r2SCAN meta-GGA gives substitutional Au complexed with the vacancy in diamond cubic elemental silicon (in the q = -1 charge state) (remark: such values missed their lab check; one k-point can split like atoms by about 0.3 eV; the frozen core may make Si's shifts 10 to 20% too large) an initial-state Si 2p core-level binding-energy shift relative to the perfect crystal, averaged over 6 atoms 2.7 Å from the defect center of 0.02 eV, an initial-state Si 2p core-level binding-energy shift relative to the perfect crystal, averaged over 8 atoms 4.0 Å from the defect center of -0.37 eV and an initial-state Si 2p core-level binding-energy shift relative to the perfect crystal, averaged over 6 atoms 4.7 Å from the defect center of -0.13 eV.